DFT results

Task: estimate the PBEsol result for monoclinic Ga1 O3 Sc1 (C2/m, #12).
Answer: formation enthalpy -2.73 eV atom⁻¹

Q: What does PBEsol give for rhombohedral cadmium metastannate (R32, #155) (remark: doubtful: it includes the strain energy of another functional's geometry)?
A: The formation enthalpy is -1.51 eV atom⁻¹.

Q: What does PBEsol give for rhombohedral Ge2 Si1 Sn1 (R3m, #160)?
A: The formation enthalpy is 0.08 eV atom⁻¹.

Task: estimate the PBE result for monoclinic Ge3 Si2 Sn5 (Cm, #8).
Answer: formation enthalpy 0.08 eV atom⁻¹

Task: estimate the PET-OMat-S (machine-learned potential) result for monoclinic N2 Sr1 Zn2 (P2/m, #10).
Answer: formation enthalpy -0.11 eV atom⁻¹

Q: What does PET-OMAD-S (machine-learned potential) give for rhombohedral Au2 Cl3 (R-3c, #167)?
A: The formation enthalpy is -0.02 eV atom⁻¹.

Q: What does LDA give for trigonal C2 Mo1 Ti1 (P-3m1, #164)?
A: The formation enthalpy is -0.23 eV atom⁻¹.

Q: What does PBE give for rhombohedral Na2 Nb1 O6 Ta1 (R-3, #148) (remark: doubtful: it includes the strain energy of another functional's geometry)?
A: The formation enthalpy is -2.61 eV atom⁻¹.